Simulation summary

HSE06 gives TlCu(CO₃)(OH) (P6₃/m) a calculated band gap of 3.91 eV. HSE06 gives KAsF₆ (potassium hexafluoroarsenate(V)) (R3̄) a calculated band gap of 8.15 eV. HSE06 predicts that Ca₃LaCr₂Ti₂O₁₂ (P1) has a calculated band gap of 1.91 eV. HSE06 gives Zn4Se3S (R3m) a calculated band gap of 2.40 eV. DD-r²SCANH with spin-orbit coupling predicts that tetragonal barium dioxide (I4/mmm) has a calculated band gap of 5.29 eV. HSE06 predicts that SrAl2Se4 (Cccm) has a calculated band gap of 4.04 eV. an optimally tuned hybrid with spin-orbit coupling gives CsLuCdTe3 (Cmcm) a calculated band gap of 2.57 eV. HSE06 gives BaSnF₆ (barium hexafluorostannate) (R3̄m) a calculated band gap of 7.61 eV. r²SCAN+rVV10 gives MnSn₄ (I4/mmm) a calculated band gap of 0.00 eV. HSE06 gives Sr₂AsI (R3̄m) a calculated band gap of 2.10 eV. HSE06 gives KCa₅Mg₅AlSi₁₂O₃₆ (C2) a calculated band gap of 6.96 eV. HSE06 predicts that PbAl₂O₅ (Cmcm) has a calculated band gap of 2.93 eV.